Simulation summary

Compound; Symmetry; Case; Functional; Remark; Volume [Å³/atom]
Mn3RhN; Pm-3m; +1.2% biaxial strain in the (001) plane; PBEsol; doubtful; 10.4
CdPbSeTe; P3m1, #156; -; PBEsol; -; 36.4